Compound  Case  Method  Remark  Work function Φ of the uncoated substrate [eV]
adsorbate-free Al(111) surface  ordered monolayer of the sulfonic acid C6H6O3S (R-SO3H → RSO3* + ½ H2, R = phenyl), coverage 4.84 molecules nm⁻², 2 per surface cell  rev-vdW-DF2  not checked against measurements  4.24
adsorbate-free Nb(110) surface  ordered monolayer of the thiol C6H6S (R-SH → RS* + ½ H2, R = phenyl), coverage 4.34 molecules nm⁻², 2 per surface cell  optB88-vdW on rev-vdW-DF2 geometries  not checked against measurements; noisy by about 0.05 eV  4.71
bare WC(0001), ending in W  ordered monolayer of the carboxylic acid C7H6O2 (R-COOH → RCOO* + ½ H2, R = phenyl), 3.9 molecules per nm², 2 per cell  rev-vdW-DF2  not checked against measurements  5.12
bare CoSi2(111), ending in a Si-Co-Si trilayer  ordered monolayer of the amine C4H11N (R-NH2 → RNH2*, R = butyl), coverage 5.47 molecules nm⁻², 2 per surface cell  r2SCAN+rVV10 on rev-vdW-DF2 geometries  not checked against measurements  5.34
adsorbate-free W(110) surface  ordered monolayer of the carboxylic acid C12H22O2 (R-COOH → RCOO* + ½ H2, R = undec-10-enyl), coverage 4.04 molecules nm⁻², 2 per surface cell  r2SCAN+rVV10 on rev-vdW-DF2 geometries  not checked against measurements  5.02
bare RuO2(110) surface  ordered monolayer of the thiol C6H6S (R-SH → RS* + H*, R = phenyl, H* on a surface anion), coverage 5.1 molecules nm⁻², 2 per surface cell  rev-vdW-DF2  not checked against measurements; r2SCAN+rVV10's magnetism here may be an artefact  5.68
adsorbate-free Pt(111) surface  ordered monolayer of the alkyne C6H10 (R-C≡CH → RCC* + ½ H2, R = butyl), coverage 4.28 molecules nm⁻², 2 per surface cell  BEEF-vdW on rev-vdW-DF2 geometries  not checked against measurements  5.92
bare NiAl(110) surface  ordered monolayer of the amine C10H6F17N (R-NH2 → RNH2*, R = 1H,1H,2H,2H-perfluorodecyl), coverage 3.46 molecules nm⁻², 2 per surface cell  optB88-vdW on rev-vdW-DF2 geometries  not checked against measurements; noisy by about 0.05 eV  4.90
bare Ti(0001)  ordered monolayer of the phosphonic acid C18H39O3P (R-PO(OH)2 → RPO3H* + ½ H2, R = octadecyl), 3.37 molecules per nm², 1 per cell  rev-vdW-DF2  not checked against measurements; r2SCAN+rVV10's magnetism here may be an artefact  4.54
adsorbate-free Ir(111) surface  ordered monolayer of the alcohol C8H18O (R-OH → RO* + ½ H2, R = octyl), coverage 3.93 molecules nm⁻², 1 per surface cell  rev-vdW-DF2  not checked against measurements  5.78
bare RuAl(110)  ordered monolayer of the thiol C11H22S (R-SH → RS* + ½ H2, R = undec-10-enyl), 3.99 molecules per nm², 1 per cell  optB88-vdW on rev-vdW-DF2 geometries  not checked against measurements; r2SCAN+rVV10's magnetism here may be an artefact; noisy by about 0.05 eV  4.92
adsorbate-free Cu(110) surface  ordered monolayer of the carboxylic acid C7H6O2 (R-COOH → RCOO* + ½ H2, R = phenyl), coverage 4.46 molecules nm⁻², 2 per surface cell  BEEF-vdW on rev-vdW-DF2 geometries  not checked against measurements  4.66
Ta-terminated (0001) face of θ-TaN  ordered monolayer of the phosphonic acid C18H39O3P (R-PO(OH)2 → RPO3H* + ½ H2, R = octadecyl), coverage 3.84 molecules nm⁻², 2 per surface cell  r2SCAN+rVV10 on rev-vdW-DF2 geometries  not checked against measurements  5.24